Computed values

| Formula | Symmetry | System | Functional | Remark | Electron affinity [eV] | measured |
|---|---|---|---|---|---|---|
| (1 0 0)-oriented rutile germanium oxide surface | - | 13.3 Å thick film | PBE+D3(BJ) | - | 6.27 | - |
| alpha-magnesium dichloride | R-3m, no. 166 | 2D sheet, thickness of 2 layers | PBE+D3 | - | 2.38 | - |
| (11-20)-oriented trigonal ordered Si0.5Ge0.25Sn0.25 surface | P3m1, no. 156 | 4.1-Å-thick slab passivated with hydrogen | DFT-PBE | - | 2.85 | - |
| aluminium nitride (AlN) | - | neutral missing N atom in a sheet, 32-site supercell | DFT-r2SCAN | - | 2.43 | - |
| GeBiSbSe4 | R3m | sheet, 1 layer | r²SCAN+rVV10 | doubtful | 4.85 | - |
| orthorhombic ordered GeS0.5Se0.5 | Pmc21, no. 26 | 2D sheet, 1L nanosheet | HSE06@PBE | - | 3.08 | - |
| (0 1 0)-oriented orthorhombic TiGeO4 surface | Cmmm, no. 65 | 9.6 Å thick film | DFT-PBE | - | 6.62 | - |
| rhombohedral ordered InSe0.5S0.5 | R3m, no. 160 | 2D sheet, thickness of 2 layers | RPBE+D3 | doubtful | 4.57 | - |
| (10-10)-oriented 2H-gallium(III) phosphide surface | - | 13.4 Å thick film | PBE+D3(BJ)+SOC | - | 3.86 | GaP (F-43m): electron affinity = 4 eV (300 K) |
| (1 1 0)-oriented tetragonal ordered Sn0.25Si0.25Ge0.5 surface | I-42d, no. 122 | 4.1-Å-thick slab passivated with hydrogen | HSE06@PBE | - | 2.77 | - |
| monoclinic lithium zinc orthogermanate (Li2ZnGeO4) | C2/m, no. 12 | (0 1 0) slab, 5.8 Å thick film | DFT-PBEsol | - | 3.59 | - |
| trigonal zinc silicon nitride (ZnSiN2) | P3m1, no. 156 | (11-20) slab, 6.1 Å thick film | PBE0@PBE | - | 3.38 | - |